Simulation summary

SrCa3V4O12 (Pm, no. 6)
functional: r2SCAN+U
elastic stiffness constant C46: -0.6 GPa

HfTiNbPt (P4mm, no. 99)
functional: r2SCAN
elastic stiffness constant C11: 215 GPa
elastic stiffness constant C12: 165 GPa
elastic stiffness constant C13: 124 GPa
elastic stiffness constant C33: 238 GPa
elastic stiffness constant C44: 71.7 GPa
elastic stiffness constant C66: 73.9 GPa

Ba2Zn3Sn4Ge (P-4m2, no. 115)
functional: r2SCAN
elastic stiffness constant C11: 69.1 GPa
elastic stiffness constant C12: 47.8 GPa
elastic stiffness constant C13: 32.7 GPa
elastic stiffness constant C33: 83.2 GPa
elastic stiffness constant C44: 35.0 GPa
elastic stiffness constant C66: 23.3 GPa

Ba5Sr5In2 (C2/m)
functional: r2SCAN
elastic stiffness constant C11: 21.8 GPa
elastic stiffness constant C12: 10.6 GPa
elastic stiffness constant C13: 8.0 GPa
elastic stiffness constant C22: 19.8 GPa
elastic stiffness constant C23: 11.3 GPa
elastic stiffness constant C33: 16.5 GPa

C14H30N2O14 (P-1, no. 2)
functional: r2SCAN+rVV10
elastic stiffness constant C44: 5.6 GPa
elastic stiffness constant C55: 8.9 GPa
elastic stiffness constant C66: 4.6 GPa
elastic stiffness constant C14: 6.4 GPa
elastic stiffness constant C15: 1.4 GPa
elastic stiffness constant C16: 5.4 GPa

Na2ZnBr4 (Pnma, no. 62)
functional: r2SCAN+rVV10
elastic stiffness constant C44: 8.4 GPa
elastic stiffness constant C55: 8.5 GPa
elastic stiffness constant C66: 6.7 GPa

K2Li2TiSe4 (I-42m, no. 121)
functional: r2SCAN+rVV10
remark: elastically unstable
elastic stiffness constant C11: 30.3 GPa
elastic stiffness constant C12: 10.9 GPa
elastic stiffness constant C13: 16.0 GPa
elastic stiffness constant C33: 35.6 GPa
elastic stiffness constant C44: -10.8 GPa
elastic stiffness constant C66: 9.0 GPa

Ca3AlAs3 (Pnma, no. 62)
functional: r2SCAN
elastic stiffness constant C11: 80.0 GPa
elastic stiffness constant C12: 34.1 GPa
elastic stiffness constant C13: 28.0 GPa
elastic stiffness constant C22: 114 GPa
elastic stiffness constant C23: 28.1 GPa
elastic stiffness constant C33: 82.8 GPa